Calculated properties

Task: estimate the transition-state theory on r2SCAN+rVV10 result for the reaction O-H* + TiCl4 → O-TiCl3* + HCl on amorphous HfO₂ with 6.7 OH/nm² (1.19 nm² supercell, gas pressure 10 Pa) (remark: this method missed its lab check on sticking probabilities; includes a surface proton's move; one patch of a glass that a learned potential made; the adsorbed molecule has a nearly broken bond).
Answer: Arrhenius activation energy of the reaction from the adsorbed state (250 °C) 0.75 eV, log10 of the prefactor of the reaction from the adsorbed state in s⁻¹ (250 °C) 12.8 and log10 of the rate constant of the reaction from the adsorbed state in s⁻¹ (250 °C) 5.6

Q: What does transition-state theory on rev-vdW-DF2//r2SCAN+rVV10 give for the reaction CHO2* + H2 → HCOOH + H* at a full inhibitor layer of HCOOH (bound by HCOOH + OH* → CHO2* + H2O; 4.1 per nm²) on amorphous SiO₂ with 4.1 OH/nm² (1.45 nm² supercell, gas pressure 10 Pa) (remark: r2SCAN+rVV10 missed its lab check on layers' densities and losses; one patch of a glass that a learned potential made; the slab has a lower form)?
A: The Arrhenius activation energy of the reaction from the adsorbed state (250 °C) is 1.15 eV, the log10 of the rate constant of the reaction from the adsorbed state in s⁻¹ (250 °C) is -1.6, the log10 of the reverse rate constant in s⁻¹ (250 °C) is 5.8, the Arrhenius activation energy of desorption of the gaseous product (250 °C) is 0.33 eV, the log10 of the rate constant of desorption of the gaseous product in s⁻¹ (250 °C) is 12.5 and the log10 of the reaction probability per collision (250 °C) is -14.4.

Q: What does transition-state theory on r2SCAN+rVV10 give for the reaction [C3H7O]* + Ru(EtCp)2 → EtCp* + [C3H7O]Ru(EtCp) (Ru(EtCp)2 = bis(ethylcyclopentadienyl)ruthenium) at a full inhibitor layer of isopropanol (bound by iPrOH → C3H7O* + ½ H2; 5.0 per nm²) on pristine (100) surface of TiN (1.78 nm² supercell, gas pressure 10 Pa) (remark: not checked against measurements; from a constrained structure, not a true saddle; its electronic state is in doubt; with estimated vibrations)?
A: The Arrhenius activation energy of the reaction from the adsorbed state (250 °C) is 8.73 eV, the log10 of the prefactor of the reaction from the adsorbed state in s⁻¹ (250 °C) is 13.5 and the log10 of the rate constant of the reaction from the adsorbed state in s⁻¹ (250 °C) is -70.6.

Task: estimate the transition-state theory on r2SCAN+rVV10 result for the reaction [CH3S]* + HfCl4 → Cl* + [CH3S]HfCl3 at a full inhibitor layer of methanethiol (bound by MeSH → CH3S* + ½ H2; 8.1 per nm²), less one molecule per cell, on pristine W(110) (1.48 nm² supercell, gas pressure 10 Pa) (remark: not checked against measurements; a lower path may exist; the reference layer relaxed to a lower form; with estimated vibrations).
Answer: Arrhenius activation energy of the reaction from the adsorbed state (250 °C) 1.16 eV, log10 of the prefactor of the reaction from the adsorbed state in s⁻¹ (250 °C) 11.3, log10 of the rate constant of the reaction from the adsorbed state in s⁻¹ (250 °C) 0.1 and log10 of the reaction probability per collision (250 °C) -13.3

Task: estimate the transition-state theory on r2SCAN+rVV10 result for the reaction MoCl5 → MoCl4* + Cl* at a full inhibitor layer of acetylacetone (enol) (bound by Hacac → C5H7O2* + ½ H2; 2.5 per nm²) on pristine Ru(0001) (1.57 nm² supercell, gas pressure 10 Pa) (remark: not checked against measurements; from a constrained structure, not a true saddle; the adsorbed precursor is ionized, so this holds only at about one per cell; the inhibitors move aside, over an unknown barrier; the rate leaves out the wait in a deeper state, so may be far too fast; the top may be a constrained point on the way into the layer; with estimated vibrations).
Answer: Arrhenius activation energy of the reaction from the adsorbed state (400 °C) 0.60 eV, log10 of the prefactor of the reaction from the adsorbed state in s⁻¹ (400 °C) 12.4 and log10 of the rate constant of the reaction from the adsorbed state in s⁻¹ (400 °C) 7.9

Q: What does transition-state theory on r2SCAN+rVV10 give for the reaction [C2H3O2]* + Ru(cymene)(chd) → [C2H3O2]Ru(cymene)* + chd (Ru(cymene)(chd) = (1,3-cyclohexadiene)(p-cymene)ruthenium) at a full inhibitor layer of acetic acid (bound by AcOH + NH2* → C2H3O2* + NH3; 4.3 per nm²) on NH₂/NH-terminated amorphous Si₃N₄ (4.3 NH₂/nm², 4.3 NH/nm²) (1.16 nm² supercell, gas pressure 10 Pa) (remark: not checked against measurements; from a constrained structure, not a true saddle; its edge-sharing tetrahedra may be unusually reactive; one patch of a glass that a learned potential made; the slab has a lower form; the true top may be higher; with estimated vibrations)?
A: The Arrhenius activation energy of the reaction from the adsorbed state (250 °C) is 3.49 eV, the log10 of the prefactor of the reaction from the adsorbed state in s⁻¹ (250 °C) is 14.2, the log10 of the rate constant of the reaction from the adsorbed state in s⁻¹ (250 °C) is -19.4 and the log10 of the reaction probability per collision (250 °C) is -30.3.

Task: estimate the transition-state theory on rev-vdW-DF2//r2SCAN+rVV10 result for the reaction MeSO3H → O3SMe* + H* (by O-H scission; MeSO3H = methanesulfonic acid) on pristine Cu(111) (0.88 nm² supercell, gas pressure 10 Pa) (remark: this method missed its lab check on sticking probabilities).
Answer: Arrhenius activation energy of the reaction from the adsorbed state (250 °C) 0.30 eV, log10 of the rate constant of the reaction from the adsorbed state in s⁻¹ (250 °C) 9.8, log10 of the reverse rate constant in s⁻¹ (250 °C) 4.1 and log10 of the reaction probability per collision (250 °C) -2.6